DFT results

Within DFT (r2SCAN), CaCr2O7 in P2_1 is found to have a shear modulus G of 8 GPa and an elastic modulus (E) of 21 GPa.

TlBa2Sr2V3O12 in P21/m was studied in hybrid DFT (HSE06), where its calculated Eg (direct) equals 4.40 eV and its calculated E_gap with SO coupling equals 4.32 eV.